DFT results

Calculations on monoclinic ordered GeSe0.25Te0.75 in Pm (-1.6% uniaxial strain parallel to [100]) with LDA yield a cell volume per atom of 24.3 A^3/atom.
With r²SCAN-L, we obtain for tetragonal ordered MnSn0.5Ge0.5 in I4mm (+3% (001) biaxial strain) a cell volume per atom of 15.7 A^3/atom.